{"formula": "ordered ZrNbFe2As0.5P1.5", "sg": "Pm", "xc": "DFT-LDA", "remark": "doubtful: it includes the strain energy of another functional's geometry", "ΔH_mix relative to ZrNbFe2P2 (Pmn21) and ZrNbFe2As2 (Pmn21) [meV atom⁻¹]": 4.966}